Simulation summary

We ran r²SCAN on MgK2GeSe4 in I-42m, No. 121 ((110) biaxial strain, ε = +3.6%) and found that its strain energy is 11.90 meV/atom and its average in-plane stress (tensile positive) is 1.852 GPa. When InGa5N6 in P3m1 is calculated with GGA-PBEsol, the volume per atom is 12.0 Å³/atom.